crystal & system & theory & remark & activation energy for permeation, from the gas phase to the top of the easiest path through the glass [eV] & diffusion activation energy E$_D$ (maximum along the most favourable pathway through the glass, measured from the most stable site) [eV] & ZPE correction to the permeation barrier [eV] \\
\hline
low-density non-crystalline SiO$_2$ & one CO2 molecule, closest guest–host pair C···O at 2.56 Å, in one cell's bottleneck, bounded by a ring of 9 Si plus 9 O and centred 2.34 Å from the nearest atom of the glass without the guest & r²SCAN+rVV10 & not checked against measurements; the glass is a bond-switching model & 0.35 & 0.78 & 0.04 \\